At the hybrid DFT (HSE06) level, monoclinic Sn3PbCl8 (Cm, no. 8) (remark: doubtful: it includes the strain energy of another functional's geometry) shows an alloy formation enthalpy from the P21/m parent compounds PbCl2 and SnCl2 of 3.601 meV atom⁻¹.